formula, space group, functional, result
SrAg9Sn2, No. 166, r2SCAN meta-GGA, interband imaginary permittivity ε″ at 0.5 eV 98; interband imaginary permittivity ε″ at 0.75 eV 67; interband imaginary permittivity ε″ at 1 eV 57; interband imaginary permittivity ε″ at 1.25 eV 48; interband imaginary permittivity ε″ at 1.5 eV 31; interband imaginary permittivity ε″ at 2 eV 13
YCuAl3, Pnma, r2SCAN meta-GGA, interband imaginary permittivity ε″ at 0.5 eV 42; interband imaginary permittivity ε″ at 0.75 eV 41; interband imaginary permittivity ε″ at 1 eV 38; interband imaginary permittivity ε″ at 1.25 eV 36; interband imaginary permittivity ε″ at 1.5 eV 32; interband imaginary permittivity ε″ at 2 eV 31
Y2VCoSi2C, No. 8, r2SCAN meta-GGA, interband imaginary permittivity ε″ at 0.5 eV 43; interband imaginary permittivity ε″ at 0.75 eV 26; interband imaginary permittivity ε″ at 1 eV 31; interband imaginary permittivity ε″ at 1.25 eV 21; interband imaginary permittivity ε″ at 1.5 eV 24; interband imaginary permittivity ε″ at 2 eV 16
ScCu2Ga2, No. 129, r2SCAN meta-GGA, interband imaginary permittivity ε″ at 3 eV 17; interband imaginary permittivity ε″ at 5 eV 6.3
LuCu5, No. 216, r2SCAN meta-GGA, interband imaginary permittivity ε″ at 0.5 eV 167; interband imaginary permittivity ε″ at 0.75 eV 62; interband imaginary permittivity ε″ at 1 eV 21; interband imaginary permittivity ε″ at 1.25 eV 11; interband imaginary permittivity ε″ at 1.5 eV 12; interband imaginary permittivity ε″ at 2 eV 22
Sr2PdAu4Ge3, P-4m2, r2SCAN meta-GGA, interband imaginary permittivity ε″ at 3 eV 7.3; interband imaginary permittivity ε″ at 5 eV 6.6
ZrNiAs, P-6m2, r2SCAN meta-GGA, interband imaginary permittivity ε″ at 3 eV 12; interband imaginary permittivity ε″ at 5 eV 10
Hf2ZrB6, P6/mmm, r2SCAN meta-GGA, interband imaginary permittivity ε″ at 3 eV 14; interband imaginary permittivity ε″ at 5 eV 8.1
MoCrRh6, P4/mmm, r2SCAN meta-GGA, interband imaginary permittivity ε″ at 3 eV 25; interband imaginary permittivity ε″ at 5 eV 6.0
CrMn2Ni9, No. 123, r2SCAN meta-GGA, interband imaginary permittivity ε″ at 0.5 eV 83; interband imaginary permittivity ε″ at 0.75 eV 61; interband imaginary permittivity ε″ at 1 eV 41; interband imaginary permittivity ε″ at 1.25 eV 35; interband imaginary permittivity ε″ at 1.5 eV 24; interband imaginary permittivity ε″ at 2 eV 33
Mg2Rh5B2Sb, No. 127, r2SCAN meta-GGA, interband imaginary permittivity ε″ at 0.5 eV 40; interband imaginary permittivity ε″ at 0.75 eV 31; interband imaginary permittivity ε″ at 1 eV 40; interband imaginary permittivity ε″ at 1.25 eV 26; interband imaginary permittivity ε″ at 1.5 eV 22; interband imaginary permittivity ε″ at 2 eV 19
Ba2Au4InSi3, No. 115, r2SCAN meta-GGA, interband imaginary permittivity ε″ at 0.5 eV 57; interband imaginary permittivity ε″ at 0.75 eV 28; interband imaginary permittivity ε″ at 1 eV 21; interband imaginary permittivity ε″ at 1.25 eV 17; interband imaginary permittivity ε″ at 1.5 eV 15; interband imaginary permittivity ε″ at 2 eV 17
Rh7Zn, No. 225, r2SCAN meta-GGA, interband imaginary permittivity ε″ at 0.5 eV 170; interband imaginary permittivity ε″ at 0.75 eV 84; interband imaginary permittivity ε″ at 1 eV 62; interband imaginary permittivity ε″ at 1.25 eV 52; interband imaginary permittivity ε″ at 1.5 eV 39; interband imaginary permittivity ε″ at 2 eV 20
Ca2Ga, No. 62, r2SCAN meta-GGA, interband imaginary permittivity ε″ at 0.5 eV 46; interband imaginary permittivity ε″ at 0.75 eV 30; interband imaginary permittivity ε″ at 1 eV 21; interband imaginary permittivity ε″ at 1.25 eV 18; interband imaginary permittivity ε″ at 1.5 eV 24; interband imaginary permittivity ε″ at 2 eV 15
AcMgTlH, No. 129, r2SCAN meta-GGA, interband imaginary permittivity ε″ at 3 eV 15; interband imaginary permittivity ε″ at 5 eV 3.8
LaZn7, No. 71, r2SCAN meta-GGA, interband imaginary permittivity ε″ at 3 eV 12; interband imaginary permittivity ε″ at 5 eV 7.4
chromium germanium carbide (Cr2GeC), No. 166, r2SCAN meta-GGA, interband imaginary permittivity ε″ at 0.5 eV 38; interband imaginary permittivity ε″ at 0.75 eV 28; interband imaginary permittivity ε″ at 1 eV 35; interband imaginary permittivity ε″ at 1.25 eV 30; interband imaginary permittivity ε″ at 1.5 eV 29; interband imaginary permittivity ε″ at 2 eV 26
Sb3O2S3, I4/mmm, r2SCAN+rVV10, interband imaginary permittivity ε″ at 0.5 eV 17; interband imaginary permittivity ε″ at 0.75 eV 11; interband imaginary permittivity ε″ at 1 eV 9.2; interband imaginary permittivity ε″ at 1.25 eV 10; interband imaginary permittivity ε″ at 1.5 eV 19; interband imaginary permittivity ε″ at 2 eV 12
RuIr2Cu, No. 123, r2SCAN meta-GGA, interband imaginary permittivity ε″ at 0.5 eV 132; interband imaginary permittivity ε″ at 0.75 eV 84; interband imaginary permittivity ε″ at 1 eV 83; interband imaginary permittivity ε″ at 1.25 eV 80; interband imaginary permittivity ε″ at 1.5 eV 56; interband imaginary permittivity ε″ at 2 eV 35
Hf3Pd2AuAl3, No. 189, r2SCAN meta-GGA, interband imaginary permittivity ε″ at 0.5 eV 45; interband imaginary permittivity ε″ at 0.75 eV 30; interband imaginary permittivity ε″ at 1 eV 37; interband imaginary permittivity ε″ at 1.25 eV 35; interband imaginary permittivity ε″ at 1.5 eV 38; interband imaginary permittivity ε″ at 2 eV 23
La2Cu15Zn2, No. 166, r2SCAN meta-GGA, interband imaginary permittivity ε″ at 3 eV 10; interband imaginary permittivity ε″ at 5 eV 5.7
Zr4GaC3, No. 194, r2SCAN meta-GGA, interband imaginary permittivity ε″ at 0.5 eV 33; interband imaginary permittivity ε″ at 0.75 eV 27; interband imaginary permittivity ε″ at 1 eV 25; interband imaginary permittivity ε″ at 1.25 eV 20; interband imaginary permittivity ε″ at 1.5 eV 21; interband imaginary permittivity ε″ at 2 eV 17
MgRhIr2, No. 74, r2SCAN meta-GGA, interband imaginary permittivity ε″ at 0.5 eV 98; interband imaginary permittivity ε″ at 0.75 eV 86; interband imaginary permittivity ε″ at 1 eV 60; interband imaginary permittivity ε″ at 1.25 eV 46; interband imaginary permittivity ε″ at 1.5 eV 38; interband imaginary permittivity ε″ at 2 eV 24
Ni2RuSe4, No. 2, r2SCAN meta-GGA, interband imaginary permittivity ε″ at 3 eV 12; interband imaginary permittivity ε″ at 5 eV 5.9
SrPd4As2, No. 65, r2SCAN meta-GGA, interband imaginary permittivity ε″ at 3 eV 11; interband imaginary permittivity ε″ at 5 eV 4.8
ScMgPt5Si2, P4/mmm, r2SCAN meta-GGA, interband imaginary permittivity ε″ at 3 eV 12; interband imaginary permittivity ε″ at 5 eV 6.8
Pt4AuP, No. 15, r2SCAN meta-GGA, interband imaginary permittivity ε″ at 0.5 eV 87; interband imaginary permittivity ε″ at 0.75 eV 49; interband imaginary permittivity ε″ at 1 eV 38; interband imaginary permittivity ε″ at 1.25 eV 30; interband imaginary permittivity ε″ at 1.5 eV 25; interband imaginary permittivity ε″ at 2 eV 19
Pd6Pt2Sb, Immm, r2SCAN meta-GGA, interband imaginary permittivity ε″ at 3 eV 12; interband imaginary permittivity ε″ at 5 eV 6.0
Sc2NiRu5B2, No. 127, r2SCAN meta-GGA, interband imaginary permittivity ε″ at 3 eV 17; interband imaginary permittivity ε″ at 5 eV 10
Sc3In2, No. 166, r2SCAN meta-GGA, interband imaginary permittivity ε″ at 3 eV 14; interband imaginary permittivity ε″ at 5 eV 9.7
Sr2Pd3AgAs4, P-4m2, r2SCAN meta-GGA, interband imaginary permittivity ε″ at 0.5 eV 53; interband imaginary permittivity ε″ at 0.75 eV 45; interband imaginary permittivity ε″ at 1 eV 43; interband imaginary permittivity ε″ at 1.25 eV 27; interband imaginary permittivity ε″ at 1.5 eV 16; interband imaginary permittivity ε″ at 2 eV 7.1
ScRuSn4, No. 140, r2SCAN meta-GGA, interband imaginary permittivity ε″ at 0.5 eV 88; interband imaginary permittivity ε″ at 0.75 eV 38; interband imaginary permittivity ε″ at 1 eV 22; interband imaginary permittivity ε″ at 1.25 eV 25; interband imaginary permittivity ε″ at 1.5 eV 29; interband imaginary permittivity ε″ at 2 eV 24